First-principles data

crystal	system	functional	remark	result
acid hydrolysis of the Si–C bond in Si(OH)F2-CH2SiH3 (a cluster model of SiC or SiCO) by H3O⁺ in aqueous solution	3 extra explicit H2O, [etchant] = 1 M, associative pathway	ωB97M-V/C-PCM//B3LYP-D4	this method missed its lab check; a structure keeps a stray imaginary mode; probably too high, as the hydronium must stay beside the bond	Gibbs energy of the intermediate relative to the separated reactants (adduct, 25 °C) 68.4 kJ/mol
aqueous-phase H2SO5 oxidation of the Si(SiH3)F2-SiH3 cluster model of Si at its Si-Si bond	+3 explicit H2O, [preassociated etchant] = 1 M, stepwise oxidation	ωB97M-V/C-PCM//B3LYP-D4	this method missed its lab check	Gibbs energy of the intermediate relative to the separated reactants (adduct, 25 °C) 80.5 kJ/mol; Gibbs energy of the second transition state relative to the separated reactants (Si-O forms, Si-Si breaks, O-O breaks and H transfer, 25 °C) 95.3 kJ/mol; Gibbs energy of the product complex relative to the separated reactants (25 °C) -530.4 kJ/mol
reaction of H3O⁺(aq) with the GaP model cluster Ga(OH)2(H2O)-PH2 that hydrolyzes the Ga–P bond	reactants plus 2 explicit H2O, etchant conc. 1 M, hydrolysis route	r2SCAN-D4/SMD//B3LYP-D4	this method missed its lab check; a structure keeps a stray imaginary mode; includes the metal's uptake of water; the metal may hold too few waters	Gibbs energy of the intermediate relative to the separated reactants (with the bond whole and no new group other than water on the metal, 25 °C) -11.7 kJ/mol
H3O⁺ attack on SiH(SiH3)(OH)-SiH3 (a molecular model of silicon) in water with hydrolysis of the Si–Si bond	3 extra explicit H2O, [etchant] = 1 M, associative pathway	PBE0-D3(BJ)/SMD//B3LYP-D4	this method missed its lab check; a structure keeps a stray imaginary mode; probably too high, as the hydronium must stay beside the bond	Gibbs energy of the intermediate relative to the separated reactants (adduct, 25 °C) 48.4 kJ/mol